According to rev-vdW-DF2, a Cl_S center in TaMoS2Se2 (space group P-6m2, No. 187) (1 out of 8) (remark: doubtful: it includes the strain energy of another functional's geometry) has a substitution energy E_sub of -0.5 eV.